Simulation summary

crystal	symmetry	system	method	remark	result
InGaS2	Pmn21	(100) surface, 5.7 Å film	LAK	doubtful: it includes the strain energy of another functional's geometry	E<sub>surf</sub> 0.69 J m⁻²
GaAlS<sub>3</sub>	R3c, rhombohedral	-	GGA-PBEsol	-	static ε<sub>r</sub> 19.7
ferruccite (sodium borofluoride)	Cmcm, orthorhombic	(001) surface plane, 10.3 Å slab	r²SCAN	-	mean nearest-neighbour distance 1.547 Å; z<sub>max</sub> − z<sub>min</sub> of the slab's atomic positions 9.011 Å; minimum distance between any two atoms 1.389 Å
AgReO<sub>4</sub> (silver(I) perrhenate)	I4<sub>1</sub>/a, tetragonal	(001) surface plane, 8.5 Å slab	BLYP	-	electron affinity χ 5.05 eV